First-principles data

PBEsol on rescaled r2SCAN geometries gives Cl trapped at a vacancy of C in Ti2AlC (P63/mmc) (Cl next to 6 Ti) (remark: not checked against measurements) an interstitial Cl–vacancy binding energy without zero-point correction (positive = attractive) of 2.55 eV and a Cl–vacancy binding energy (relative to interstitial Cl, positive for attraction, with r2SCAN ZPE correction) of 2.53 eV.
PBEsol on rescaled r2SCAN geometries predicts that Cl bound to the Ru vacancy in RuTi (Pm-3m, #221) (Cl coordinated by 4 Ti and 1 Ru) (remark: not checked against measurements) has an interstitial Cl–vacancy binding energy without zero-point correction (positive = attractive) of 4.61 eV and a Cl–vacancy binding energy (relative to interstitial Cl, positive for attraction, with r2SCAN ZPE correction) of 4.64 eV.
r2SCAN predicts that Cl bound to the Nb vacancy in NbN (niobium nitride) (P-6m2, #187) (Cl coordinated by 6 N and 8 Nb) (remark: not checked against measurements; the small cell strains the interstitial, raising its energy) has an interstitial Cl–vacancy binding energy without zero-point correction (positive = attractive) of 4.87 eV and a vacancy trapping energy of interstitial chlorine with zero-point correction (positive when trapping is favorable) of 4.90 eV.
r2SCAN+rVV10 on rescaled r2SCAN geometries gives Cl trapped at a vacancy of Al in Ta2AlC (P63/mmc) (Cl next to 3 Ta) (remark: not checked against measurements) an interstitial Cl–vacancy binding energy without zero-point correction (positive = attractive) of 2.40 eV and a Cl–vacancy binding energy (relative to interstitial Cl, positive for attraction, with r2SCAN ZPE correction) of 2.40 eV.